| Compound | Symmetry | System | Method | Remark | Formation energy [eV per atom] |
|---|---|---|---|---|---|
| Hf1 O4 Zr1 | P21/c, #14 | - | MACE-MPA-0+D3(BJ) (machine-learned potential) | - | -3.64 |
| Ag2 F5 Mn1 | C2/c, #15 | - | PBE+U | - | -2.04 |
| La1 Na1 O6 Zr2 | Pmma, #51 | Pmma-type order, 67% pairs of dissimilar atoms | WC | doubtful: it includes the strain energy of another functional's geometry | -3.35 |
| shandite (Ni3Pb2S2) | - | - | DFT-LDA | - | -0.44 |
| LaPtGe | I41md | - | DFT (PBE) | - | -1.09 |
| Ga3AlAs3P | Amm2 | - | r²SCAN+D4 | - | -0.49 |
| Ir1 Ru2 | Immm, #71 | - | SevenNet-l3i5 (machine-learned potential) | - | 0.00 |
| Co2 Ni1 P2 Pt1 | P-62m, #189 | - | DFT (PBE) | - | -0.34 |